Calculated properties

compound	symmetry	functional	remark	ΔH_f [eV atom⁻¹]
Hf2ZrSe4Te2	C2/m	LDA	doubtful: it includes the strain energy of another functional's geometry	-1.15
MgYGa	P-62m	PET-OMAD-S (machine-learned potential)	-	-0.54
tetragonal Cs4SnPbCl12	P4/mmm	GGA-PBEsol	-	-1.52
Ta3Ge4Si2	C2	SevenNet-l3i5 (machine-learned potential)	-	-0.30